Task: estimate the r2SCAN meta-GGA result for CuAuGe (I-4m2).
Answer: mass per unit volume 10.63 g/cc, energy relative to competing phases 20 meV/atom, cohesive energy Ec 3.75 eV/atom and DOS(EF) 0.22 per eV per atom